The ligand transfer F* + AlCl(CH3)2 → Cl* + AlF(CH3)2, which hands Cl to a top Hf atom (originally bonded to 6 F) on (-111)-oriented HfF4 surface (1.78 nm² supercell) was studied in r2SCAN+rVV10 (remark: not checked against measurements), where its most strongly bound state energy found, relative to the isolated reactants equals -1.85 eV and its ΔE from the most strongly bound state found to the isolated products equals 1.84 eV.

The ligand transfer F* + SiF2Cl2 → Cl* + SiF3Cl, which hands Cl to a top La atom (originally bonded to 9 F) on (0001)-oriented LaF3 surface (1.33 nm² supercell) was studied in rev-vdW-DF2//r2SCAN+rVV10 (remark: not checked against measurements), where its most strongly bound state energy found, relative to the isolated reactants equals -1.19 eV.